an O vacancy with added H near the interface of amorphous Al2O3 on bixbyite In2O3(001), 0.1 Å into the amorphous Al2O3 from interface 1 by HISS (remark: one site in one model; shallow levels aren't counted; the passivant doesn't stay bonded at the defect) => energetically favored charge state for a Fermi energy at the top of the bixbyite In2O3 valence band 3 e, net charge of the most stable defect state when E_F coincides with E_C of bixbyite In2O3 1 e